Simulation summary

Crystal; Space group; System; Functional; ²³Na quadrupolar coupling constant CQ [MHz]; Voronoi atomic spin population ρ [electrons]
MgO; Fm-3m; N on O's site next to Na on Mg's site, charge 0, spin 1, about C2v symmetry, nucleus: Na with 5 O at 2.15 to 2.22 Å and 1 N at 2.24 Å, part of the defect, 2.24 Å from the atom with the most spin; PBEsol on HSE06 geometries; 1.25; 0.021
B4 ZnO; -; Cu–Na defect pair (CuZn–NaZn), charge -1, spin 1/2, about Cs symmetry, nucleus: Na with 4 O at 2.18 to 2.22 Å, part of the defect, 3.11 Å from the atom with the most spin; PBEsol on HSE06 geometries; -0.47; 0.003